We ran GGA-PBE on a neutral interstitial nitrogen atom (N_i) in Ti6SeS5 (P-6m2, hexagonal) (36-atom supercell, elemental reference states) (remark: doubtful: it includes the strain energy of another functional's geometry) and found that its formation energy is 1.4 eV. We ran BLYP on tellurium on the antimony site (Te_Sb) (next to 1 Ga and 3 In) in InGa2AsSb2 (P3m1, trigonal) (1 out of 8) and found that its density of states within about 0.4 eV of the Fermi level is 0.109 states/eV per atom. When CrMoCN (P3m1, trigonal) is calculated with PET-OMat-S (machine-learned potential), the volume is 9 Å³ per atom. We ran r2SCAN meta-GGA on NbMoIr2Si2 (Pmc21, orthorhombic) and found that its theoretical band gap is 0.0 eV. Measurements on TaB2 (P6/mmm) find a formation enthalpy of -0.7227 eV/atom (hexagonal, 298 K). We ran rev-vdW-DF2 on AlB2-type TaB2 (remark: doubtful: it includes the strain energy of another functional's geometry) and found that its formation energy is -0.7 eV per atom. When the (10-10) surface plane of HfC (P63mc, hexagonal) (9.8 Å thin film) is calculated with HSE06 hybrid DFT (remark: doubtful: the step to a band edge, which was taken from another method's bands, may not hold here), the theoretical band gap is 0.4 eV. When the (001) surface plane of rutile WO2 (P42/mnm, tetragonal) (4.0 Å thin film) is calculated with GGA-PBEsol, the surface energy is 2.0 J/m². When the (11-20) surface of Si2GeSn (R3m) (6.1 Å film, hydrogen-capped) is calculated with GGA-PBEsol, the distance between the film's outermost nuclei other than H is 4.215 Å and the shortest distance between two atoms other than H is 2.388 Å. When germanium on the boron site (Ge_B) (site 2 of 2) in Al2BAs3 (P3m1, trigonal) (1 out of 6) is calculated with PBE+D3 (remark: doubtful), the net spin moment of the cell is 0.355 μB and the largest spin moment on one atom is 0.069 μB. When Cu2InAlO4 (Pnnm, orthorhombic) is calculated with HSE06+D3(BJ), the theoretical widest gap near the Fermi level is 2.427 eV and the theoretical gap between filled and empty levels is 2.427 eV. When YAl3O6 (R3, rhombohedral) is calculated with MACE-MPA-0+D3(BJ) (machine-learned potential), the formation energy is -3.3 eV per atom. We ran GGA-PBE on the (010) surface plane of NbWSi4 (Cmmm, orthorhombic) (12.1 Å thin film) and found that its mean distance to the nearest neighbour is 2.572 Å, its distance between the film's outermost nuclei is 10.41 Å and its shortest distance between two atoms is 2.540 Å.